Simulation summary

Q: What does SevenNet-0 (machine-learned potential) give for ZnPb<sub>6</sub>Se<sub>7</sub> (I4/mmm)?
A: The lowest optical phonon frequency at Γ (imaginary shown as negative) is -109.6 cm⁻¹.

Task: estimate the PBEsol result for scheelite-type VLuO<sub>4</sub> (I4<sub>1</sub>/a) (at 10 GPa).
Answer: lowest optical phonon frequency at Γ (imaginary shown as negative) 119.3 cm⁻¹